Computed values

1. Zn5Te2SSe2 (#1), ordered P1 structure with 50% unlike-atom pairs: PET-OMAD-S (machine-learned potential) E_rel (reference: P1 ordering, 67% unlike pairs) 1.317 meV/atom
2. Ga2CuAgTe3Se (#7): r²SCAN E_rel (reference: P1 ordering, 67% unlike pairs) 30.03 meV/atom
3. In5As2P2Sb (#1), ordered P1 structure with 44% unlike-atom pairs: r²SCAN E_rel (reference: P1 ordering, 67% unlike pairs) 2.248 meV/atom
4. CuAgAl2S3Te (Cm): PET-OMat-S (machine-learned potential) E_rel (reference: P1 ordering, 67% unlike pairs) 13.04 meV/atom
5. CuAgAl2S2Te2 (P1), P1 order with 58% unlike pairs: Hartree-Fock (remark: doubtful: it includes the strain energy of another functional's geometry) E_rel (reference: P1 ordering, 67% unlike pairs) 7.344 meV/atom
6. GaInAg2SeTe3 (#8), ordered Cm structure with 67% unlike-atom pairs: r²SCAN E_rel (reference: P1 ordering, 67% unlike pairs) 18.03 meV/atom
7. Zr2HfS5Te (#1), ordered P1 structure with 56% unlike-atom pairs: PET-OMat-S+D3(BJ) (machine-learned potential) E_rel (reference: P1 ordering, 67% unlike pairs) 0.031 meV/atom
8. MgIn2SeSTe2 (Cm): r²SCAN+SOC (remark: doubtful: it includes the strain energy of another functional's geometry) E_rel (reference: P1 ordering, 67% unlike pairs) 11.71 meV/atom
9. Zr3S2Te2Se2 (#1), ordered P1 structure with 53% unlike-atom pairs: r²SCAN+D3(BJ) E_rel (reference: P1 ordering, 67% unlike pairs) 1.112 meV/atom